Calculated properties

| Crystal | Space group | System | Functional | Remark | Surface energy γ [J m⁻²] |
|---|---|---|---|---|---|
| rhombohedral Ti₂InN | No. 166 | (112̄0) face, t_film = 4.6 Å | r2SCAN+SOC | - | 1.80 |
| orthorhombic SrIn₅ | No. 65 | (100) face, t_film = 9.4 Å | WC | doubtful: it includes the strain energy of another functional's geometry | 0.64 |